{"compound": "Pb₄S₃O", "system": "2D form", "method": "SCAN", "remark": "doubtful: it includes the strain energy of another functional's geometry", "ΔE_mix vs. isostructural 2D PbO and 2D PbS [meV atom⁻¹]": 118.0}